Relaxed structures from a DFT study of Be on Ti's site in TiC (Fm-3m)

They can include metastable forms and reference structures, such as a clean host or a free molecule. Learned potentials proposed many of the starting structures, and made any amorphous part.

A periodic cell (BeC64Ti63), relaxed in PBEsol:
128
Lattice="0 8.5862 8.5862 8.5862 0 8.5862 8.5862 8.5862 0" pbc="T T T"
C 2.138 2.142 2.143
Ti 4.287 2.145 2.147
C 4.29 4.293 2.148
Ti 6.438 4.295 2.146
C 6.443 6.446 2.141
Ti 8.582 6.459 2.128
Ti 10.704 8.587 2.133
Ti 8.584 10.708 2.133
C 8.586 8.589 2.178
C 4.289 2.146 4.294
Ti 6.437 2.145 4.297
C 2.143 4.293 4.294
Ti 4.29 4.293 4.294
C 6.436 4.293 4.294
Ti 8.583 4.295 4.293
C 4.29 6.439 4.294
Ti 6.438 6.441 4.292
C 8.582 6.439 4.296
Ti 10.728 6.441 4.292
C 6.436 8.586 4.296
Ti 8.582 8.585 4.292
C 10.729 8.586 4.297
Ti 12.875 8.586 4.295
C 8.583 10.733 4.297
Ti 10.728 10.732 4.292
Ti 8.583 12.879 4.295
C 6.44 2.142 6.445
C 4.289 4.293 6.441
Ti 6.437 4.29 6.442
C 8.583 4.296 6.44
Ti 10.73 4.292 6.44
C 2.138 6.444 6.446
Ti 4.287 6.441 6.442
C 6.435 6.438 6.441
Ti 8.582 6.435 6.44
C 10.729 6.439 6.44
Ti 12.878 6.441 6.442
C 4.292 8.587 6.44
Ti 6.431 8.586 6.44
C 8.583 8.587 6.445
Ti 10.732 8.586 6.438
C 12.873 8.586 6.44
C 6.435 10.733 6.44
Ti 8.582 10.736 6.438
C 10.73 10.733 6.44
Ti 12.877 10.732 6.441
C 8.583 12.877 6.44
Ti 10.728 12.881 6.441
Ti 8.585 2.136 6.451
Ti 15.037 8.588 6.465
Ti 8.584 15.04 6.465
C 8.594 2.146 8.576
Ti 10.718 2.136 8.585
C 6.436 4.292 8.587
Ti 8.583 4.275 8.587
C 10.73 4.296 8.587
Ti 12.877 4.295 8.587
C 4.288 6.44 8.587
Ti 6.432 6.436 8.588
C 8.583 6.442 8.587
Ti 10.73 6.435 8.587
C 12.874 6.439 8.587
Ti 15.042 6.459 8.587
C 2.142 8.597 8.576
Ti 4.271 8.587 8.587
C 6.439 8.586 8.587
Ti 8.581 8.584 8.589
C 10.725 8.587 8.587
Ti 12.878 8.585 8.588
C 14.992 8.589 8.584
C 4.292 10.734 8.587
Ti 6.431 10.734 8.587
C 8.583 10.728 8.587
Ti 10.732 10.736 8.587
C 12.873 10.733 8.587
Ti 15.037 10.708 8.586
C 6.436 12.877 8.587
Ti 8.582 12.882 8.588
C 10.729 12.877 8.587
Ti 12.875 12.879 8.587
C 8.586 14.995 8.584
Ti 10.705 15.04 8.586
C 8.583 4.292 10.733
Ti 10.728 4.29 10.733
C 6.435 6.439 10.734
Ti 8.582 6.436 10.737
C 10.728 6.438 10.735
Ti 12.878 6.441 10.732
C 4.288 8.587 10.733
Ti 6.432 8.586 10.737
C 8.583 8.586 10.731
Ti 10.73 8.586 10.739
C 12.874 8.586 10.734
Ti 15.042 8.586 10.714
C 6.435 10.732 10.735
Ti 8.582 10.734 10.739
C 10.729 10.733 10.735
Ti 12.878 10.731 10.732
C 15.029 10.725 10.727
C 8.582 12.877 10.734
Ti 10.728 12.881 10.732
C 12.876 12.879 10.733
Ti 15.025 12.875 10.731
C 10.721 15.032 10.727
Ti 12.872 15.028 10.731
C 8.583 6.44 12.882
Ti 10.728 6.441 12.883
C 6.437 8.587 12.882
Ti 8.583 8.587 12.899
C 10.73 8.587 12.877
Ti 12.877 8.586 12.879
C 8.583 10.734 12.877
Ti 10.73 10.733 12.881
C 12.877 10.733 12.879
Ti 15.024 10.732 12.878
C 10.73 12.88 12.879
Ti 12.877 12.881 12.879
C 15.023 12.879 12.88
C 12.876 15.026 12.88
Ti 15.025 15.028 12.884
C 8.594 8.597 15.027
Ti 10.718 8.588 15.038
C 10.729 10.733 15.027
Ti 12.875 10.733 15.026
C 12.877 12.881 15.026
Ti 15.024 12.882 15.028
C 15.029 15.032 15.035
Be 8.79 8.794 16.966
